| crystal | symmetry | system | theory | theoretical VBM–CBM gap [eV] |
|---|---|---|---|---|
| Fe4PtPd | F-43m | spins tetrahedral | AM05 | 0.00 |
| K5PtCuO2 | P4/mmm | - | sX-LDA | 0.80 |